Simulation summary

G0W0 from r²SCAN gives Ag2HgSiS4 (Pna2_1, No. 33) an electron complexity factor (G0W0) of 1, a m_e* (G0W0, lightest direction) of 0.19 m_e, a G₀W₀ conduction-band effective mass in the heavy-mass direction of 0.24 m_e, an assured G₀W₀ conduction-band complexity factor of 1 and an assured G0W0 electron DOS effective mass of 0.21 m_e.
G0W0 from r²SCAN predicts that GeNb2O6 (C2/c) has an electron complexity factor (G0W0) of 3.8, a m_e* (G0W0, lightest direction) of 1.37 m_e, a G₀W₀ conduction-band effective mass in the heavy-mass direction of 2.02 m_e, an assured G₀W₀ conduction-band complexity factor of 3.8 and an assured G0W0 electron DOS effective mass of 4.02 m_e.
G0W0 from r²SCAN predicts that tetragonal barium titanate (P4mm, No. 99) has an electron complexity factor (G0W0) of 2.9, a m_e* (G0W0, lightest direction) of 0.49 m_e, a G₀W₀ conduction-band effective mass in the heavy-mass direction of 11.47 m_e, an assured G₀W₀ conduction-band complexity factor of 2.5 and an assured G0W0 electron DOS effective mass of 1.30 m_e.
G0W0 from r²SCAN gives In4SnTe7 (Pmn21) an electron complexity factor (G0W0) of 1.1, a m_e* (G0W0, lightest direction) of 0.30 m_e, a G₀W₀ conduction-band effective mass in the heavy-mass direction of 1.21 m_e, an assured G₀W₀ conduction-band complexity factor of 1.1 and an assured G0W0 electron DOS effective mass of 0.55 m_e.
G0W0 from r²SCAN gives Ti3Sn7O20 (Cmmm, No. 65) an electron complexity factor (G0W0) of 1, a m_e* (G0W0, lightest direction) of 1.35 m_e, a G₀W₀ conduction-band effective mass in the heavy-mass direction of 2.76 m_e, an assured G₀W₀ conduction-band complexity factor of 0.9 and an assured G0W0 electron DOS effective mass of 1.46 m_e.
G0W0 from r²SCAN predicts that Sr6Nb2O11 (P1, No. 1) has an electron complexity factor (G0W0) of 0.9, a m_e* (G0W0, lightest direction) of 0.89 m_e, a G₀W₀ conduction-band effective mass in the heavy-mass direction of 1.33 m_e, an assured G₀W₀ conduction-band complexity factor of 0.9 and an assured G0W0 electron DOS effective mass of 1.02 m_e.
G0W0 from r²SCAN gives ordered CdTe0.8Se0.2 (P3m1, No. 156) an electron complexity factor (G0W0) of 0.9, a m_e* (G0W0, lightest direction) of 0.14 m_e, a G₀W₀ conduction-band effective mass in the heavy-mass direction of 0.22 m_e, an assured G₀W₀ conduction-band complexity factor of 0.9 and an assured G0W0 electron DOS effective mass of 0.15 m_e.
G0W0 from r²SCAN predicts that Ca2Ti3O8 (C2/m) has an electron complexity factor (G0W0) of 1.5, a m_e* (G0W0, lightest direction) of 1.34 m_e, a G₀W₀ conduction-band effective mass in the heavy-mass direction of 5.75 m_e, an assured G₀W₀ conduction-band complexity factor of 1.4 and an assured G0W0 electron DOS effective mass of 2.58 m_e.
G0W0 from r²SCAN gives InSbS3 (Pnma, No. 62) an electron complexity factor (G0W0) of 1.9, a m_e* (G0W0, lightest direction) of 0.20 m_e, a G₀W₀ conduction-band effective mass in the heavy-mass direction of 1.83 m_e, an assured G₀W₀ conduction-band complexity factor of 1.9 and an assured G0W0 electron DOS effective mass of 0.65 m_e.
G0W0 from r²SCAN predicts that InSbSe (Pnma, No. 62) has an electron complexity factor (G0W0) of 2, a m_e* (G0W0, lightest direction) of 0.14 m_e, a G₀W₀ conduction-band effective mass in the heavy-mass direction of 0.27 m_e, an assured G₀W₀ conduction-band complexity factor of 2 and an assured G0W0 electron DOS effective mass of 0.27 m_e.